DFT results

BaMnRhO6 (space group No. 149), 300 K by r2SCAN => heat-carrier mean free path (median) 15 nm, median speed of heat-carrying phonons 2.5 km/s, median relaxation time of heat-carrying phonons 6.8 ps
Ca5Ge3O11 (space group No. 2), 600 K by r2SCAN => κ_L along a 1.5 W/m-K, κ_ph ∥ b 1.5 W/m-K, phonon thermal conductivity parallel to c 1.2 W/m-K
NiIn2GeO6 (space group No. 146), 600 K by r²SCAN+U => upper cut-off frequency enclosing 50% of the integrated spectral thermal conductivity κ(ω) 64 cm^-1, upper cut-off frequency enclosing 90% of the integrated spectral thermal conductivity κ(ω) 151 cm^-1
Sr2Hf3O8 (space group No. 12) by r2SCAN => shortest Hf–O bond length 2.04 Å, shortest Sr–O bond length 2.46 Å
Ge3AsP2 (space group No. 12) by r²SCAN+rVV10 => √⟨u²⟩ per Cartesian component for Ge at 0 K 0.042 Å, √⟨u²⟩ per Cartesian component for As at 0 K 0.043 Å, √⟨u²⟩ per Cartesian component for P at 0 K 0.050 Å
Ca3TeS2 (space group No. 164) by r²SCAN+rVV10 => vibrational Helmholtz energy A_vib at 50 K 32 meV atom⁻¹, vibrational Helmholtz energy A_vib at 100 K 29 meV atom⁻¹, vibrational Helmholtz energy A_vib at 200 K 12 meV atom⁻¹, vibrational Helmholtz energy A_vib at 298 K -16 meV atom⁻¹, vibrational Helmholtz energy A_vib at 600 K -145 meV atom⁻¹, vibrational Helmholtz energy A_vib at 1000 K -375 meV atom⁻¹
Sr2Cu(AsO4)2 (space group No. 12) by r2SCAN => formation energy -2.04 eV atom⁻¹
In4SnS8 (stannum indium sulfide) (space group No. 160) by r2SCAN => C11 92.8 GPa, C12 40.0 GPa, C13 33.1 GPa, C33 107 GPa, C44 19.8 GPa, C14 11.1 GPa